DFT results

a free-standing (011) film of 5 cation layers cut from monoclinic (P21/c) Hf0.5Zr0.5O2, Hf and Zr in alternate planes, bare by r²SCAN+rVV10 (remark: this method missed its lab check) → change from the bulk in the spacing between cation layers 1 and 2 (counted from the face with the higher vacuum level) -4.3 %, change from the bulk in the spacing between cation layers 2 and 3 (counted from the face with the higher vacuum level) -0.6 %, change from the bulk in the spacing between cation layers 3 and 4 (counted from the face with the higher vacuum level) 5.2 %, change from the bulk in the spacing between cation layers 4 and 5 (counted from the face with the higher vacuum level) -16.2 %
unsupported monoclinic θ-Al₂O₃(010) film (C2/m, 9 cation layers), bare slab, Miller indices for a 11.8 × 2.9 × 5.6 Å cell by r²SCAN+rVV10 (remark: this method missed its lab check) → change from the bulk in the spacing between cation layers 1 and 2 (counted from the surface, mean of both faces) 0.2 %, change from the bulk in the spacing between cation layers 2 and 3 (counted from the surface, mean of both faces) 0.0 %, change from the bulk in the spacing between cation layers 3 and 4 (counted from the surface, mean of both faces) 0.5 %, change from the bulk in the spacing between cation layers 4 and 5 (counted from the surface, mean of both faces) 0.0 %
Pbcn HfO₂ (100) slab in vacuum (6 cation layers), lattice allowed to relax in the film plane, areas evaluated as cut, nothing adsorbed, axes of the 4.9 × 5.7 × 5.2 Å cell by r²SCAN+rVV10 (remark: this method missed its lab check) → change from the bulk in the spacing between cation layers 1 and 2 (counted from the surface, mean of both faces) -2.7 %, change from the bulk in the spacing between cation layers 2 and 3 (counted from the surface, mean of both faces) -2.4 %, change from the bulk in the spacing between cation layers 3 and 4 (counted from the surface, mean of both faces) -2.4 %
a free-standing (011) film of 8 cation layers cut from antipolar orthorhombic (Pbca) ZrO2, indexed on a 10.1 × 5.3 × 5.1 Å cell, bare by r²SCAN+rVV10 (remark: this method missed its lab check) → change from the bulk in the spacing between cation layers 1 and 2 (counted from the surface, mean of both faces) -10.1 %, change from the bulk in the spacing between cation layers 2 and 3 (counted from the surface, mean of both faces) 3.1 %, change from the bulk in the spacing between cation layers 3 and 4 (counted from the surface, mean of both faces) -0.5 %, change from the bulk in the spacing between cation layers 4 and 5 (counted from the surface, mean of both faces) 0.3 %
isolated AlN(0001) slab of 5 cation planes built from the P6_3mc wurtzite phase, bare, faces named by its polarization as cut by r²SCAN+rVV10 (remark: this method missed its lab check; the film left that phase as it relaxed, and what it became depends on the search) → change from the bulk in the spacing between cation layers 1 and 2 (counted from the polarization's positive face) -14.8 %, change from the bulk in the spacing between cation layers 2 and 3 (counted from the polarization's positive face) -11.5 %, change from the bulk in the spacing between cation layers 3 and 4 (counted from the polarization's positive face) -11.5 %, change from the bulk in the spacing between cation layers 4 and 5 (counted from the polarization's positive face) -14.8 %
free-standing (0001) film of 2 cation layers cut from hexagonal (P-3m1) La2O3, bare slab, Miller indices for a 3.9 × 3.9 × 6.1 Å cell by r²SCAN+rVV10 (remark: this method missed its lab check) → change from the bulk in the spacing between cation layers 1 and 2 (counted from the surface, mean of both faces) 0.1 %
free-standing (0001) film of 4 cation layers cut from layered hexagonal (P63/mmc) ZnO, bare slab, Miller indices for a 3.4 × 3.4 × 4.4 Å cell by r²SCAN+rVV10 (remark: this method missed its lab check) → change from the bulk in the spacing between cation layers 1 and 2 (counted from the surface, mean of both faces) -2.2 %, change from the bulk in the spacing between cation layers 2 and 3 (counted from the surface, mean of both faces) 1.2 %
a free-standing (112) film of 6 cation layers cut from anatase (I41/amd) TiO2, bare by r²SCAN+rVV10 (remark: this method missed its lab check) → change from the bulk in the spacing between cation layers 1 and 2 (counted from the surface, mean of both faces) -2.1 %, change from the bulk in the spacing between cation layers 2 and 3 (counted from the surface, mean of both faces) -0.4 %, change from the bulk in the spacing between cation layers 3 and 4 (counted from the surface, mean of both faces) -0.6 %